Computed values

| Formula | Symmetry | Method | Remark | Mixing enthalpy with respect to C2/m Hf2TiS2Se4 and C2/m Zr2TiS2Se4 [meV atom⁻¹] |
|---|---|---|---|---|
| HfZrTiS2Se4 | Cm, monoclinic | rVV10 | doubtful: the cell and its end members may not have kept one structure | 0.036 |